Simulation summary

## hydroxylated monoclinic HfO2 (-111) facet with 2.3 terminal OH and 2.3 μ-OH groups per nm², O atom (in Cl2OV; bonded to V, and to Hf of the surface) of the adsorbed product of the step O-H* + VOCl3 → O-VOCl2* + HCl, surface concentration Γ = 0.76 nm⁻²
HSE06 ΔSCF on r2SCAN+rVV10 geometries results
remark: not checked against measurements; the product may have lower forms
ΔBE(O 1s) vs. O bonded to V in VOCl3(g): -2.72 eV

## amorphous In-Zn oxide (In:Zn = 1:2), O atom (neighbours Zn at 1.95 Å (which has 4 O), In at 2.08 Å (4 O), In at 2.19 Å (5 O), Zn at 2.29 Å (5 O); 2.65 Å from the defect) at an O vacancy holding one H (charge -1; as H on metal; the missing O was bonded to 3 In and 2 Zn; nearest metals In at 1.8 Å, Zn at 2.1 Å, In at 2.3 Å, In at 2.8 Å and Zn at 2.9 Å)
r2SCAN ΔSCF results
remark: not checked against measurements; a learned potential made the glass; it may ionize in a larger cell; metals trap two of the electrons, and in HSE06 such forms are almost never as stable as charge +1; without the cell's charged background, about 0.2 eV higher per unit of positive charge
core-electron binding energy shift ΔCEBE of O 1s from the O mean in the defect-free film: 0.43 eV

## 2H-MoS2 (No. 194), O–Se defect pair (O_S–Se_S), 2H polytype, at the measured lattice, charge 0, atom: O with 3 Mo at 2.06 to 2.07 Å, part of the defect
PBEsol ΔSCF on r2SCAN geometries results
remark: such values missed their lab check
O 1s core-level shift with respect to O_S in the 0 charge state: 0.01 eV

## hexagonal La2O3, Sr–H defect pair (Sr_La–H_i), charge 0, atom: O with 1 H at 0.98 Å, 5 La at 2.72 to 2.95 Å and 1 Sr at 2.97 Å, 1.0 Å from the defect
r2SCAN ΔSCF results
remark: such values missed their lab check
ΔEB(O 1s) relative to the same site in the perfect lattice: 2.83 eV
O 1s binding energy minus its site-averaged value in the defect-free lattice: 2.57 eV
initial-state contribution to the O 1s core-level shift relative to the same site in the perfect crystal: 1.78 eV
core-hole screening component of the oxygen 1s XPS chemical shift vs. the same crystallographic site in the defect-free crystal: 1.05 eV

## amorphous In-Ga-Zn oxide (In:Ga:Zn = 2:1:2), O atom (neighbours Zn at 1.89 Å (which has 3 O), In at 2.05 Å (5 O), In at 2.13 Å (5 O); H at 2.23 Å; 1.83 Å from the defect) at an O vacancy with one H 3.5 Å away (charge -1; as H on metal; the missing O was bonded to 1 In, 1 Ga and 1 Zn; the metals nearest to the vacant site are Zn at 1.7 Å, In at 1.9 Å, In at 2.4 Å, Zn at 3.3 Å and In at 3.4 Å)
HSE06 ΔSCF on r2SCAN geometries results
remark: not checked against measurements; a learned potential made the glass; it may ionize in a larger cell; metals trap two of the electrons, and in HSE06 such forms are almost never as stable as charge +1; without the cell's charged background, about 0.2 eV higher per unit of positive charge
core-electron binding energy shift ΔCEBE of O 1s from the O mean in the defect-free film: -0.68 eV

## amorphous gallium-zinc oxide (1:1 Ga:Zn), O atom (neighbours Ga at 1.80 Å (which has 4 O), Ga at 1.88 Å (4 O), Zn at 1.95 Å (5 O)), quenched sample no. 4, free of defects
LAK ΔSCF on r2SCAN geometries results
remark: not checked against measurements; a learned potential made the glass
core-electron binding energy shift ΔCEBE of O 1s from the O mean in the defect-free film: 0.06 eV

## α-Al2O3 (0001) (hydroxylated, bridging OH: 15.3 nm⁻²), O atom (in C4H10AlO; bonded to C and Al; accepting an H bond from O) of the adsorbed product of the step O-AlEt2* + H2O2 → O-AlEt(OEt)* + H2O (earlier: AlEt3 monomer binds at O-H and loses Et as C2H6), surface concentration Γ = 0.73 nm⁻²
PBEsol ΔSCF on r2SCAN+rVV10 geometries results
remark: not checked against measurements; the product may have lower forms
O 1s CLS vs. gaseous H2O2 (O site bonded to H and O): -5.62 eV

## cubic In2O3, Sn–Zn defect pair (Sn_In–Zn_In), charge 0, on the In site with 6 O at 2.13 to 2.23 Å and the In site with 6 O at 2.18 Å, atom: O with 1 Sn at 2.05 Å, 2 In at 2.13 to 2.21 Å and 1 Zn at 2.41 Å, 2.1 Å from the defect
PBEsol ΔSCF on r2SCAN geometries results
remark: such values missed their lab check
O 1s core-electron binding energy shift (ΔCEBE) relative to the pristine lattice: -0.06 eV

## amorphous In-Ga-Zn-O (In:Ga:Zn = 3:2:1), O atom (neighbours Ga at 1.83 Å (which has 4 O), In at 2.06 Å (5 O), In at 2.25 Å (6 O); H at 2.07 Å; 2.07 Å from the defect) at an O vacancy holding one H (charge -1; as H on metal; the missing O was bonded to 2 In and 2 Ga; nearest metals Ga at 1.6 Å, Ga at 1.7 Å, In at 2.5 Å, In at 2.9 Å and In at 3.5 Å)
r2SCAN ΔSCF results
remark: not checked against measurements; a learned potential made the glass; metals trap two of the electrons, and in HSE06 such forms are almost never as stable as charge +1; includes a lasting rearrangement of the glass; without the cell's charged background, about 0.2 eV higher per unit of positive charge
core-electron binding energy shift ΔCEBE of O 1s from the O mean in the defect-free film: 0.05 eV